Calculated properties

compound & space group & method & 450 nm reflectance [%] & 550 nm reflectance [%] & 633 nm reflectance [%] & 650 nm reflectance [%] \\
\hline
SnCeOS$_2$ & P4/nmm & DFT-r2SCAN & 31 & 30 & 23 & 22 \\
Pd$_7$Co & Fm$\bar{3}$m & DFT-r2SCAN & 64 & 67 & 71 & 71 \\